Within Boltzmann equation in PET-MAD, on a structure that the potential relaxed and DFT didn't, CsHg2AlTe4 (space group P3121) (temperature: 300) is found to have a share of the lattice thermal conductivity that is tunnelling between modes at 300 K by the Boltzmann equation in a learned potential of 46.00 %, a share of the heat-carrying phonons' scattering that is by four-phonon collisions at 300 K by the Boltzmann equation in a learned potential of 21.0 %, a free path beyond which half of the heat is carried at 300 K by the Boltzmann equation in a learned potential of 5.0 nm, a lattice thermal conductivity along a at 300 K by the Boltzmann equation in a learned potential of 0.30 W/(m K), a lattice thermal conductivity along b at 300 K by the Boltzmann equation in a learned potential of 0.30 W/(m K) and a lattice thermal conductivity along c at 300 K by the Boltzmann equation in a learned potential of 0.15 W/(m K). Within Boltzmann equation in PET-MAD, on a structure that the potential relaxed and DFT didn't, CaAgP (space group P-62m) (temperature: 300) is found to have a share of the lattice thermal conductivity that is tunnelling between modes at 300 K by the Boltzmann equation in a learned potential of 9.53 %, a share of the heat-carrying phonons' scattering that is by four-phonon collisions at 300 K by the Boltzmann equation in a learned potential of 11.6 %, a free path beyond which half of the heat is carried at 300 K by the Boltzmann equation in a learned potential of 27.6 nm, a lattice thermal conductivity along a at 300 K by the Boltzmann equation in a learned potential of 2.25 W/(m K), a lattice thermal conductivity along b at 300 K by the Boltzmann equation in a learned potential of 2.25 W/(m K) and a lattice thermal conductivity along c at 300 K by the Boltzmann equation in a learned potential of 2.60 W/(m K). Zn2SiO4 (space group I-42d) (temperature: 300) was studied in Boltzmann equation in PET-MAD, on a structure that the potential relaxed and DFT didn't, where its share of the lattice thermal conductivity that is tunnelling between modes at 300 K by the Boltzmann equation in a learned potential equals 2.32 %, its share of the heat-carrying phonons' scattering that is by four-phonon collisions at 300 K by the Boltzmann equation in a learned potential equals 5.6 %, its free path beyond which half of the heat is carried at 300 K by the Boltzmann equation in a learned potential equals 69.9 nm, its lattice thermal conductivity along a at 300 K by the Boltzmann equation in a learned potential equals 10.96 W/(m K), its lattice thermal conductivity along b at 300 K by the Boltzmann equation in a learned potential equals 10.96 W/(m K) and its lattice thermal conductivity along c at 300 K by the Boltzmann equation in a learned potential equals 11.87 W/(m K). AgLa3ScTa3O14 (space group R-3m) (temperature: 300) was studied in Boltzmann equation in PET-MAD, on a structure that the potential relaxed and DFT didn't, where its share of the lattice thermal conductivity that is tunnelling between modes at 300 K by the Boltzmann equation in a learned potential equals 25.68 %, its share of the heat-carrying phonons' scattering that is by four-phonon collisions at 300 K by the Boltzmann equation in a learned potential equals 11.9 %, its free path beyond which half of the heat is carried at 300 K by the Boltzmann equation in a learned potential equals 4.8 nm, its lattice thermal conductivity along a at 300 K by the Boltzmann equation in a learned potential equals 2.80 W/(m K), its lattice thermal conductivity along b at 300 K by the Boltzmann equation in a learned potential equals 2.80 W/(m K) and its lattice thermal conductivity along c at 300 K by the Boltzmann equation in a learned potential equals 2.62 W/(m K).